Computed values

brownmillerite C2A | r²SCAN | magnetic moment per atom 0.00 μ_B/atom
cubic Ca3PBr3 (#221) | r2SCAN+rVV10 | magnetic moment per atom 0.00 μ_B/atom
cubic Sc3HgN (#221) | r²SCAN | magnetic moment per atom 0.00 μ_B/atom
triclinic Nb3MoO6 (#1) | r2SCAN+U | magnetic moment per atom 0.00 μ_B/atom
orthorhombic SrV3O7 (#59) | HSE | magnetic moment per atom 0.00 μ_B/atom
tetragonal ScAg2 (#139) | r²SCAN | magnetic moment per atom 0.00 μ_B/atom
monoclinic Na3Mn2SbO6 (#12) | r2SCAN+U | magnetic moment per atom 0.00 μ_B/atom
Ruddlesden-Popper Sr3Fe2O6 | r2SCAN+U | magnetic moment per atom 0.00 μ_B/atom
MnCu8 (I4/mmm) | r²SCAN | magnetic moment per atom 0.00 μ_B/atom
VSb4O12 (P1) | r2SCAN+U (remark: the magnetic order is undecided) | magnetic moment per atom 0.06 μ_B/atom
monoclinic BaAlBO4 (#8) | r2SCAN+rVV10 | magnetic moment per atom 0.00 μ_B/atom
orthorhombic CoAl6 (#63) | r²SCAN | magnetic moment per atom 0.00 μ_B/atom
tetragonal LiUO2(PO4)·4H2O (#85) | r2SCAN+rVV10 | magnetic moment per atom 0.00 μ_B/atom
tetragonal silver indium diselenide | r²SCAN | magnetic moment per atom 0.00 μ_B/atom
monoclinic potassium bismuth double tungstate (#15) | r²SCAN | magnetic moment per atom 0.00 μ_B/atom
rutile-type tantalum(IV) oxide | r²SCAN | magnetic moment per atom 0.00 μ_B/atom
tetragonal Y5AlSe4 (#87) | r²SCAN | magnetic moment per atom 0.00 μ_B/atom
tetragonal hafnium silicon selenide (#129) | r²SCAN | magnetic moment per atom 0.00 μ_B/atom
orthorhombic ScCuSi (#62) | r²SCAN | magnetic moment per atom 0.00 μ_B/atom
monoclinic Dy2Tm3Ge4 (#14) | r²SCAN (remark: 4f moments left out) | magnetic moment per atom 0.00 μ_B/atom
Fe6AlGe (P4/mmm) | r²SCAN | magnetic moment per atom 1.88 μ_B/atom
orthorhombic Fe5B6 (#65) | r²SCAN | magnetic moment per atom 0.83 μ_B/atom
hexagonal tantalum digermanide (#180) | GGA-PBEsol | magnetic moment per atom 0.00 μ_B/atom
Ti2NbSi (P42/n) | r²SCAN (remark: the magnetic order is undecided) | magnetic moment per atom 0.00 μ_B/atom
monoclinic C14H12O3N4 (#4) | r2SCAN+D4 | magnetic moment per atom 0.00 μ_B/atom
Cu7Ge (Fm-3m) | r²SCAN | magnetic moment per atom 0.00 μ_B/atom
hexagonal lanthanum(III) oxide (#164) | SCAN | magnetic moment per atom 0.00 μ_B/atom
orthorhombic Pd3Pb2Te2 (#59) | r2SCAN+rVV10 | magnetic moment per atom 0.00 μ_B/atom
tetragonal ordered Sr0.5Ca0.5F2 (#141) | r²SCAN | magnetic moment per atom 0.00 μ_B/atom
triclinic FeScW2O8 (#2) | r2SCAN+U | magnetic moment per atom 0.00 μ_B/atom
orthorhombic strontium thioaluminate (#66) | r²SCAN | magnetic moment per atom 0.00 μ_B/atom
monoclinic ZnFeO(PO4) (#9) | r2SCAN+U | magnetic moment per atom 0.00 μ_B/atom